First-principles data

We ran DFT-PBE on a film, in (11-20) orientation, of PtCo (thickness ≈ 8 Å, indexed as {110} in the underlying cubic cell, Ni substituted for the outermost Co) and found that its density of states within about 0.2 eV of the Fermi level is 1.368 states/eV per atom, its spin polarisation near the Fermi level is -75.06 % and its largest spin moment on one atom is 1.993 μB. When the (001) surface plane of orthorhombic TiLaGe2 in Cmcm (6.2 Å thick layer) is calculated with DFT-PBE, the density of states within about 0.2 eV of the Fermi level is 1.218 states/eV per atom. We ran DFT-PBE on the (100) surface plane of monoclinic WNbSi4 in C2/m (4.0 Å thick layer) and found that its density of states within about 0.2 eV of the Fermi level is 0.872 states/eV per atom. We ran DFT-PBE on 4H-Ag in P63/mmc and found that its density of states within about 0.2 eV of the Fermi level is 0.272 states/eV per atom and its mean Fermi velocity is 13.58 10⁵ m/s. We ran DFT-PBE on a film, in (001) orientation, of Co3Fe (approx. thickness: 8 Å, orientation: {111} (parent cubic basis)) and found that its density of states within about 0.2 eV of the Fermi level is 1.067 states/eV per atom, its spin polarisation near the Fermi level is -66.20 % and its largest spin moment on one atom is 2.692 μB. When the (110) surface plane of fluorite-type platinum dialuminide (10.4 Å thick layer) is calculated with DFT-r2SCAN, the density of states within about 0.2 eV of the Fermi level is 0.422 states/eV per atom. We ran DFT-r2SCAN on CsCl-type OsHf and found that its density of states within about 0.2 eV of the Fermi level is 0.126 states/eV per atom. When TiSnS3Se in Pm is calculated with DFT (LDA), the density of states within about 0.2 eV of the Fermi level is 0.257 states/eV per atom. When dhcp aluminum in P63/mmc is calculated with PBEsol+D3(BJ), the density of states within about 0.2 eV of the Fermi level is 0.392 states/eV per atom and the mean Fermi velocity is 12.79 10⁵ m/s. We ran DFT-r2SCAN on the (001) surface plane of orthorhombic VTa2C3 in Immm (14.0 Å thick layer) and found that its density of states within about 0.2 eV of the Fermi level is 0.529 states/eV per atom. When the (100) surface of PdNi in Pmmn (5.4 Å film) is calculated with vdW-DF-cx, the density of states within about 0.2 eV of the Fermi level is 1.972 states/eV per atom, the spin polarisation near the Fermi level is -82.67 % and the largest spin moment on one atom is 0.941 μB. We ran DFT-r2SCAN on the (111) surface plane of Cu3Au-type Cu3Pt (4.3 Å thick layer) (remark: doubtful) and found that its density of states within about 0.2 eV of the Fermi level is 0.426 states/eV per atom.